Calculated properties

According to r2SCAN+rVV10, a C atom (bonded to 2 O and C, and to Ru of the surface) of intact adsorbed acetic acid on clean (110) surface of RuAl (adsorbate coverage of 1.00 per nm²) has a shortest bond length C-O of 1.35 Å, a longest bond length C-O of 1.44 Å, a bond length C-C of 1.50 Å, a bond length C-Ru (to the surface) of 2.09 Å and a height above the adsorbate-free surface's top heavy atom of 2.0 Å.
At the r2SCAN+rVV10 level, a C atom (bonded to 2 O and C) of gaseous acetic acid (AcOH) (gas phase, single molecule) shows a shortest bond length C-O of 1.20 Å, a longest bond length C-O of 1.36 Å and a bond length C-C of 1.50 Å.